Calculated properties

Formula & System & Functional & Remark & Standard Gibbs energy change at 25 °C [kJ/mol] \\
\hline
aqueous conversion of [Bi(C6H4O7)(H2O)3]⁻ (distorted pentagonal pyramidal, singlet, ligand bound by 1 alcohol O and 2 carboxyl O) to [Bi(C6H4O7)(H2O)2]⁻ (square pyramidal, singlet, ligand bound by 1 alcohol O and 2 carboxyl O) & balanced by liquid water; ligand, in any protonation state: citrate & LC-ωPBE-D3(BJ)/SMD//B3LYP-D4 with no outer waters & not checked against measurements & -13.0 \\
aqueous conversion of [Zn(C5H7NO4)(H2O)3] (trigonal bipyramidal, singlet, ligand bound by 1 amine N and 1 carboxyl O) to [Zn(C5H7NO4)(H2O)2] (trigonal bipyramidal, singlet, ligand bound by 1 amine N and 2 carboxyl O) & balanced by liquid water; ligand, in any protonation state: L-glutamate & ωB97M-V/SMD//B3LYP-D4 with no outer waters & not checked against measurements & -15.8 \\
aqueous conversion of [ReO2(C6H6O7)(OH)(H2O)] (distorted octahedral, singlet, ligand bound by 1 alcohol O and 1 carboxyl O, protonated at carboxyl O ×2) to [ReO3(C6H7O7)] (trigonal bipyramidal, singlet, ligand bound by 1 alcohol O and 1 carboxyl O, protonated at carboxyl O ×3) & balanced by liquid water; ligand, in any protonation state: citrate & r2SCAN-D4/SMD//B3LYP-D4 with no outer waters & not checked against measurements & -15.0 \\
aqueous conversion of [Sn(C2H6O7P2)(OH)(H2O)]⁻ (distorted seesaw, singlet, ligand bound by 2 phosphoryl O, protonated at alcohol O and phosphoryl O ×2) to [Sn(C2H6O7P2)(OH)]⁻ (trigonal pyramidal, singlet, ligand bound by 2 phosphoryl O, protonated at alcohol O and phosphoryl O ×2) & balanced by liquid water; ligand, in any protonation state: 1-hydroxyethane-1,1-diphosphonate & LC-ωPBE-D3(BJ)/SMD//B3LYP-D4 with no outer waters & not checked against measurements & -8.2 \\
aqueous conversion of [Ru(C2H3O2)2(OH)(H2O)3] (octahedral, doublet, ligand bound by 2 carboxyl O) to [Ru(C2H3O2)2(OH)(H2O)2] (octahedral, doublet, ligand bound by 3 carboxyl O) & balanced by liquid water; ligand, in any protonation state: acetate & LC-ωPBE-D3(BJ)/SMD//B3LYP-D4 with no outer waters & not checked against measurements & 17.5 \\
aqueous conversion of [Fe(C6H15NO3)(H2O)5]³⁺ (octahedral, sextet, ligand bound by 1 alcohol O, protonated at alcohol O ×2 and amine N) to [Fe(C6H15NO3)(H2O)4]³⁺ (octahedral, sextet, ligand bound by 1 alcohol O and 1 alcohol OH, protonated at alcohol O, amine N and coordinated alcohol O) & balanced by liquid water; ligand, in any protonation state: triethanolamine & PBE0-D3(BJ)/SMD//B3LYP-D4 with no outer waters & not checked against measurements & 19.7 \\
the aqueous conversion of [Ni(C5H7O2)2(H2O)2] (octahedral, triplet, ligand bound by 4 carbonyl O) to [Ni(C5H7O2)2(H2O)] (square pyramidal, triplet, ligand bound by 4 carbonyl O) & balanced by liquid water; ligand, in any protonation state: acetylacetonate & LC-ωPBE-D3(BJ)/SMD//B3LYP-D4 with no outer waters & not checked against measurements & 8.3 \\
aqueous conversion of [Sn(C2H3O2)2(H2O)2] (distorted seesaw, singlet, ligand bound by 2 carboxyl O) to [Sn(C2H3O2)2] (pyramidal, with the ion at the apex, singlet, ligand bound by 4 carboxyl O) & balanced by liquid water; ligand, in any protonation state: acetate & PBE0-D3(BJ)/SMD//B3LYP-D4 with no outer waters & not checked against measurements & -13.1 \\
the aqueous conversion of [TeO2(C2H4NO2)(OH)3]²⁻ (octahedral, singlet, ligand bound by 1 amine N) to [TeO3(C2H4NO2)(OH)]²⁻ (trigonal bipyramidal, singlet, ligand bound by 1 amine N) & balanced by liquid water; ligand, in any protonation state: glycinate & LC-ωPBE-D3(BJ)/SMD//B3LYP-D4 with no outer waters & not checked against measurements & -0.1 \\
aqueous conversion of [Ce(H2PO4)2(H2O)6]⁺ (square antiprismatic, doublet, ligand bound by 2 phosphoryl O, protonated at phosphoryl O ×4) to [Ce(H2PO4)2(H2O)5]⁺ (capped trigonal prismatic, doublet, ligand bound by 2 phosphoryl O, protonated at phosphoryl O ×4) & balanced by liquid water; ligand, in any protonation state: phosphate & LC-ωPBE-D3(BJ)/SMD//B3LYP-D4 with no outer waters & not checked against measurements & 6.0 \\
aqueous conversion of [Y(C2H7O7P2)(H2O)6]²⁺ (square antiprismatic, singlet, ligand bound by 2 phosphoryl O, protonated at alcohol O and phosphoryl O ×3) to [Y(C2H7O7P2)(H2O)7]²⁺ (dodecahedral, singlet, ligand bound by 1 phosphoryl O, protonated at alcohol O and phosphoryl O ×3) & balanced by liquid water; ligand, in any protonation state: 1-hydroxyethane-1,1-diphosphonate & LC-ωPBE-D3(BJ)/SMD//B3LYP-D4 with no outer waters & not checked against measurements & 8.8 \\
aqueous conversion of [Ce(H2NSO3)(H2O)8]²⁺ (tricapped trigonal prismatic, doublet, ligand bound by 1 sulfuryl O) to [Ce(H2NSO3)(H2O)7]²⁺ (dodecahedral, doublet, ligand bound by 1 sulfuryl O) & balanced by liquid water; ligand, in any protonation state: sulfamate & r2SCAN-D4/SMD//B3LYP-D4 with no outer waters & not checked against measurements; Ce's f orbital was held fixed, which can move it by several kJ/mol & 2.0 \\
aqueous conversion of [Ti(C7H4O3)(OH)4]²⁻ (octahedral, singlet, ligand bound by 1 carboxyl O and 1 phenolic O) to [TiO(C7H4O3)(OH)2]²⁻ (square pyramidal, singlet, ligand bound by 1 carboxyl O and 1 phenolic O) & balanced by liquid water; ligand, in any protonation state: salicylate & PBE0-D3(BJ)/SMD//B3LYP-D4 with no outer waters & not checked against measurements & -21.8 \\
aqueous conversion of [VO(C6H6O7)(OH)(H2O)] (octahedral, singlet, ligand bound by 1 alcohol O and 2 carboxyl O, protonated at carboxyl O ×2) to [VO(C6H7O7)(OH)2] (octahedral, singlet, ligand bound by 1 alcohol OH and 2 carboxyl O, protonated at carboxyl O ×2 and coordinated alcohol O) & balanced by liquid water; ligand, in any protonation state: citrate & ωB97M-V/SMD//B3LYP-D4 with 12 explicit outer waters and a learned potential's vibrations & not checked against measurements; unsure by about 10 kJ/mol & 8.0 \\
aqueous conversion of [Zr(HPO4)2(OH)(H2O)2]⁻ (pentagonal bipyramidal, singlet, ligand bound by 4 phosphoryl O, protonated at phosphoryl O ×2) to [Zr(HPO4)(H2PO4)(OH)2(H2O)]⁻ (octahedral, singlet, ligand bound by 3 phosphoryl O, protonated at phosphoryl O ×3) & balanced by liquid water; ligand, in any protonation state: phosphate & ωB97M-V/SMD//B3LYP-D4 with no outer waters & not checked against measurements & 5.0 \\
aqueous conversion of [Fe(C3H4N2)2(H2O)4]²⁺ (octahedral, quintet, ligand bound by 2 ring N, protonated at ring N ×2) to [Fe(C3H4N2)2(H2O)3]²⁺ (trigonal bipyramidal, quintet, ligand bound by 2 ring N, protonated at ring N ×2) & balanced by liquid water; ligand, in any protonation state: pyrazole & LC-ωPBE-D3(BJ)/SMD//B3LYP-D4 with no outer waters & not checked against measurements & -0.3 \\
aqueous conversion of [Co(C2HO4)(H2O)5]²⁺ (octahedral, singlet, ligand bound by 1 carboxyl O, protonated at carboxyl O) to [Co(C2HO4)(H2O)4]²⁺ (octahedral, quintet, ligand bound by 2 carboxyl O, protonated at carboxyl O) & balanced by liquid water; ligand, in any protonation state: oxalate & r2SCAN-D4/SMD//B3LYP-D4 with no outer waters & not checked against measurements & 39.7 \\
the aqueous conversion of [Ce(C2H3O2)3(H2O)4] (distorted tricapped trigonal prismatic, doublet, ligand bound by 5 carboxyl O) to [Ce(C2H3O2)3(H2O)5] (square antiprismatic, doublet, ligand bound by 3 carboxyl O) & balanced by liquid water; ligand, in any protonation state: acetate & ωB97M-V/SMD//B3LYP-D4 with no outer waters & not checked against measurements & 10.7 \\
the aqueous conversion of [Mn(NO3)2(H2O)4] (pentagonal bipyramidal, sextet, ligand bound by 3 O) to [Mn(NO3)2(H2O)2] (octahedral, sextet, ligand bound by 4 O) & balanced by liquid water; ligand, in any protonation state: nitrate & PBE0-D3(BJ)/SMD//B3LYP-D4 with no outer waters & not checked against measurements & 4.2 \\
aqueous conversion of [Ce(C2H3O2)2(H2O)6]²⁺ (bicapped square antiprismatic, singlet, ligand bound by 4 carboxyl O) to [Ce(C2H3O2)2(H2O)6]²⁺ (dodecahedral, singlet, ligand bound by 2 carboxyl O) & ligand, in any protonation state: acetate & r2SCAN-D4/SMD//B3LYP-D4 with no outer waters & not checked against measurements & 7.5 \\
reaction [Ti(NH$_{3}$)(OH)$_{4}$(H$_{2}$O)] (distorted octahedral, S = 0) → [Ti(NH$_{3}$)(OH)$_{4}$] (trigonal bipyramidal, S = 0) in water & liquid water as the balancing species & LC-ωPBE-D3(BJ)/SMD//B3LYP-D4 with no outer waters & not checked against measurements & -16.5 \\
aqueous conversion of [Nb(O2)3(H2O)2]⁻ (roughly dodecahedral, singlet, ligand bound by 6 O) to [Nb(HO2)(O2)2(OH)]⁻ (pentagonal pyramidal, singlet, ligand bound by 5 O, protonated at O) & balanced by liquid water; ligand, in any protonation state: peroxide & LC-ωPBE-D3(BJ)/SMD//B3LYP-D4 with no outer waters & not checked against measurements & 5.2 \\
aqueous conversion of [Hf(C2H3O2)2(OH)3(H2O)]⁻ (pentagonal bipyramidal, singlet, ligand bound by 3 carboxyl O) to [Hf(C2H3O2)2(OH)3]⁻ (pentagonal bipyramidal, singlet, ligand bound by 4 carboxyl O) & balanced by liquid water; ligand, in any protonation state: acetate & ωB97M-V/SMD//B3LYP-D4 with no outer waters & not checked against measurements & -10.0 \\
aqueous conversion of [Ba(C2HO4)(H2O)7]⁺ (tricapped trigonal prismatic, singlet, ligand bound by 2 carboxyl O, protonated at carboxyl O) to [Ba(C2HO4)(H2O)8]⁺ (tricapped trigonal prismatic, singlet, ligand bound by 1 carboxyl O, protonated at carboxyl O) & balanced by liquid water; ligand, in any protonation state: oxalate & ωB97M-V/SMD//B3LYP-D4 with 12 explicit outer waters and a learned potential's vibrations & not checked against measurements; unsure by about 10 kJ/mol & 12.0 \\